Q: What does r²SCAN+D3(BJ) give for YTiBr₆ (R3) (remark: doubtful: the cell and its end members may not have kept one structure)?
A: The energy of mixing ΔE_mix (reference states: YBr₃ and TiBr₃, both in space group R3̄) is 32.04 meV/atom.